First-principles data

According to DFT-r2SCAN, an O atom (bonded to 4 In; to 3 In without the defect; 2.83 Å from the defect) at an O vacancy (charge 0; the missing O was bonded to 3 In and 1 Ga; nearest metals In at 1.5 Å, In at 2.4 Å, Ga at 2.5 Å, In at 2.6 Å and In at 2.8 Å) in amorphous In-Ga oxide (In:Ga = 3:1) (remark: not checked against measurements; a learned potential made the glass; it may ionize in a larger cell; includes a lasting rearrangement of the glass; with the core hole its sign may differ) has an initial-state O 1s binding energy relative to the average for oxygen in the defect-free film of -0.18 eV and an initial-state O 1s core-level binding energy shift relative to the same atom in the defect-free structure of 0.38 eV.

At the DFT-r2SCAN level, a H interstitial defect in cuprite Cu2O (charge +1, Cs symmetry, local vibrational mode: the highest of 6 found about its light atoms, mainly a stretch of O-H) (remark: the structure may be metastable in r2SCAN) shows a H→D isotope shift of the defect's harmonic vibrational frequency of -931.2 1/cm, a H/D wavenumber ratio in the harmonic approximation on deuteration of the defect of 1.373 and a ¹⁶O → ¹⁸O isotope shift of the harmonic frequency for an O atom 0.98 Å from the defect H atom of -11.5 1/cm.

According to LC-ωPBE-D3(BJ)/SMD//B3LYP-D4 with no outer waters, the aqueous conversion of [Co(C2H6NO)(H2O)4]²⁺ (octahedral, singlet, ligand bound by 1 alcohol O and 1 amine N) to [Co(C2H6NO)(H2O)4]²⁺ (octahedral, quintet, ligand bound by 1 alcohol O and 1 amine N) (ligand, in any protonation state: ethanolamine) (remark: not checked against measurements) has a standard Gibbs energy difference (products − reactants) at 25 °C of 27.0 kJ mol⁻¹.

At the HISS level, a Si dangling bond (backed by three Si) near the interface of HfO2 on Si(001) (0.7 Å into the Si from interface 2, the lower (001) face of Si against HfO2, total charge 0, reaction: Si• + H2S → Si-SH + H) (remark: one path at one site in one model; the released atom ends up bonded, not free; not checked against measurements) shows a final-state energy, EFS, with the bare neutral dangling bond and H2S in the gas phase as the energy zero of -0.27 eV.